DFT results

[r²SCAN+rVV10] HMgSiY (Pnma): density = 3.59 g/cm³, cohesive energy = 3.93 eV/atom, states at Fermi level = 0.048 per eV per atom
[r2SCAN] BaIr2O5 (C2/m): density = 8.89 g/cm³, energy above competing phases = -4 meV/atom, cohesive energy = 5.31 eV/atom, states at Fermi level = 0.22 per eV per atom
[r²SCAN+U] Cu5Nd4O11 (C2/m): density = 6.73 g/cm³, energy above competing phases = 33 meV/atom
[r2SCAN] B5C2 (Cc): density = 2.58 g/cm³, energy above competing phases = 76 meV/atom, cohesive energy = 6.63 eV/atom
[r2SCAN] Na7O6V (P42/nnm): density = 2.34 g/cm³, energy above competing phases = 98 meV/atom, cohesive energy = 3.92 eV/atom
[r2SCAN] C3Ca2 (C2/m): density = 2.65 g/cm³, energy above competing phases = -147 meV/atom, cohesive energy = 5.68 eV/atom
[r2SCAN] InPd2Si (P21/m): density = 8.62 g/cm³, cohesive energy = 4.35 eV/atom, states at Fermi level = 0.274 per eV per atom
[r2SCAN] Au4La2O2Ti (P4/mmm): density = 10.18 g/cm³, energy above competing phases = 315 meV/atom, cohesive energy = 5.02 eV/atom, states at Fermi level = 0.33 per eV per atom
[r2SCAN] LiTe2V (C2/m): density = 5.54 g/cm³, energy above competing phases = 23 meV/atom, cohesive energy = 3.48 eV/atom, states at Fermi level = 0.31 per eV per atom
[r²SCAN+rVV10] InSiPS2 (P21/m): density = 3.40 g/cm³, energy above competing phases = 183 meV/atom, cohesive energy = 3.84 eV/atom
[r²SCAN+U+rVV10] CuMoO4 (copper(II) molybdate) (Cmcm): density = 4.94 g/cm³, energy above competing phases = 68 meV/atom
[r²SCAN+U+rVV10] F7FeRe (P1): density = 5.75 g/cm³, energy above competing phases = 64 meV/atom
[r2SCAN] YFeGe (P4/nmm): density = 6.28 g/cm³, energy above competing phases = 90 meV/atom, cohesive energy = 4.78 eV/atom, states at Fermi level = 0.48 per eV per atom
[r2SCAN] CuSi2V (I4/mmm): density = 5.52 g/cm³, energy above competing phases = 213 meV/atom, cohesive energy = 4.62 eV/atom, states at Fermi level = 0.40 per eV per atom
[r²SCAN+rVV10] BeGaP3Si (Cc): density = 3.12 g/cm³, energy above competing phases = 17 meV/atom, cohesive energy = 4.19 eV/atom
[r2SCAN] Nb2O6Ru (P21212): density = 6.39 g/cm³, energy above competing phases = 30 meV/atom, cohesive energy = 6.44 eV/atom